ordered Hf0.25Zr0.75S2 [P-43m] / GGA-PBEsol / computed lowest direct band-gap energy E_dir 0.849 eV
ScNbSe4 [P-6m2] / TPSS / computed energy gap 0.00 eV
Fe3C4 [Fd-3m], using the Fe3O4 cell parameters / GGA-PBEsol / average nearest-neighbor distance 1.907 Å / average of the 4 shortest interatomic distances from the C site 1.999 Å
PbSiGe2 [P-4m2] / GGA-PBE / heat of formation 0.21 eV per atom